Compound & Space group & Case & Method & Remark & Result \\
\hline
Rh$_3$Zn & R-3m, No. 166 & substitutional Au on the Zn site (site 2 of 2), 1 in 9 & r2SCAN+SOC & doubtful: it includes the strain energy of another functional's geometry & substitution energy E$_{sub}$ 1.33 eV \\
BaNi$_3$(10-10) surface & R-3m, No. 166 & 11.7 Å film & DFT-PBEsol & - & specific surface energy 1.53 J/m2 \\
Hf$_3$AlN & Cmcm, No. 63 & substitutional Ag on the Hf site (14-fold site), 1 in 18 & DFT-r2SCAN & - & D(E) averaged from about 0.4 eV below to about 0.4 eV above E$_F$ 0.482 states/eV per atom \\
RhPt$_8$Al$_2$ & C2/m, No. 12 & - & DFT-PBEsol & - & bulk modulus B 255 GPa \\
Ta$_5$Mo(10-10) surface & P-3m1, No. 164 & 8.0 Å film & DFT-HSE06 & - & D(E) averaged from about 0.2 eV below to about 0.2 eV above E$_F$ 0.953 states/eV per atom \\
TiPdNiAu & I-4m2, No. 119 & - & PET-OMat-S (machine-learned potential) & - & bulk modulus B 173 GPa \\
YNi$_2$In(10-10) surface & P6$_3$/mmc, No. 194 & 3.8 Å film & r2SCAN+rVV10 & - & E$_{vac}$ − E$_F$ 3.20 eV \\
Ru2RhNi2Al5 & P4mm & (110) surface, 8.4 Å film & TM & - & E$_{vac}$ − E$_F$ 4.82 eV \\